DFT results

Compound & Symmetry & Functional & Result \\
\hline
BaAg2SnSe2S2 & C2 & r2SCAN+rVV10 & E(VB) − E(VB−1) 1.75 eV \\
orthorhombic Rh$_{4}$Cu$_{2}$B$_{3}$ & Amm2, No. 38 & DFT (r2SCAN) & interband imaginary permittivity ε″ at 0.5 eV 45; interband imaginary permittivity ε″ at 0.75 eV 33; interband imaginary permittivity ε″ at 1 eV 22; interband imaginary permittivity ε″ at 1.25 eV 24; interband imaginary permittivity ε″ at 1.5 eV 23; interband imaginary permittivity ε″ at 2 eV 20 \\